Computed values

compound	case	theory	remark	result
orthorhombic Hf₀.₅Zr₀.₅O₂(100)/amorphous SiO₂ stack	O atom (bonded to 2 Si at 1.62 Å with an angle of 160°; 4.9 Å from the defect's centre; 5.3 Å into the amorphous SiO2 from the interface) at an O vacancy (charge 0; 3.3 Å into the amorphous SiO2 from the interface) in a stack	HSE06 hybrid DFT	one small model of the interface; the alloy is an ordered stand-in	intrinsic-atomic-orbital (IAO) charge of O (ground state) -0.91 e
amorphous InGaZnO₄	In atom (bonded to 4 O and 1 H; to 5 O without the defect; 1.82 Å from the defect) at an O vacancy holding two H (charge 0; as two H on metals; the missing O was bonded to 2 In, 1 Ga and 1 Zn; nearest metals In at 2.1 Å, Zn at 2.2 Å, Ga at 2.3 Å, In at 2.6 Å and Zn at 3.0 Å)	LAK on r2SCAN geometries	such values missed their lab check, which had only other elements; a learned potential made the glass	quadrupole coupling C_Q of ¹¹⁵In -169 MHz